First-principles data

CuAsTe in Pnma was studied in r2SCAN+rVV10, where its D_calc equals 6.06 g/cm^3, its energy relative to competing phases equals -1 meV/atom, its energy of cohesion equals 3.28 eV atom⁻¹ and its Fermi-level density of states equals 0.18 per eV per atom.

Within DFT-r2SCAN, CuAlSeS in I2_12_12_1 is found to have a D_calc of 4.20 g/cm^3, an energy relative to competing phases of 9 meV/atom and an energy of cohesion of 4.10 eV atom⁻¹.

Within DFT-r2SCAN, Au2InGe in Pmmn is found to have a D_calc of 11.64 g/cm^3, an energy relative to competing phases of 44 meV/atom, an energy of cohesion of 3.38 eV atom⁻¹ and a Fermi-level density of states of 0.29 per eV per atom.

Within r2SCAN+rVV10, Ca2MgAs2 in Cmc2_1 is found to have a D_calc of 3.39 g/cm^3, an energy relative to competing phases of -10 meV/atom and an energy of cohesion of 3.75 eV atom⁻¹.

Within DFT-r2SCAN, NaCa3Si2N5 in C2/c is found to have a D_calc of 3.18 g/cm^3, an energy relative to competing phases of -24 meV/atom and an energy of cohesion of 4.96 eV atom⁻¹.

Within DFT-r2SCAN, CdAlON in Pmc2_1 is found to have a D_calc of 5.42 g/cm^3, an energy relative to competing phases of 286 meV/atom and an energy of cohesion of 4.44 eV atom⁻¹.

PbHgSe in Cmme was studied in r2SCAN+rVV10, where its D_calc equals 9.59 g/cm^3, its energy relative to competing phases equals 54 meV/atom, its energy of cohesion equals 2.58 eV atom⁻¹ and its Fermi-level density of states equals 0.09 per eV per atom.

Within DFT-r2SCAN, LaMg4Zn2 in Cmmm is found to have a D_calc of 3.83 g/cm^3, an energy relative to competing phases of 3 meV/atom, an energy of cohesion of 2.16 eV atom⁻¹ and a Fermi-level density of states of 0.55 per eV per atom.

Within DFT-r2SCAN, Mg3Nb6O11 in P-3m1 is found to have a D_calc of 5.66 g/cm^3, an energy relative to competing phases of -18 meV/atom and an energy of cohesion of 6.43 eV atom⁻¹.

Within DFT-r2SCAN, Fe5Ni in Cmmm is found to have a D_calc of 8.07 g/cm^3, an energy relative to competing phases of 8 meV/atom, an energy of cohesion of 4.70 eV atom⁻¹ and a Fermi-level density of states of 0.53 per eV per atom.

As measured, Y3Al5O12 (Ia-3d) has a density of 4.55 g/cm³ (cubic, synthetic). Within DFT-r2SCAN, YAG (Y3Al5O12) is found to have a D_calc of 4.55 g/cm^3, an energy relative to competing phases of -21 meV/atom and an energy of cohesion of 6.80 eV atom⁻¹.

Within DFT-r2SCAN, Mg2Ni3P in R-3m is found to have a D_calc of 5.63 g/cm^3, an energy relative to competing phases of -42 meV/atom, an energy of cohesion of 3.94 eV atom⁻¹ and a Fermi-level density of states of 0.52 per eV per atom.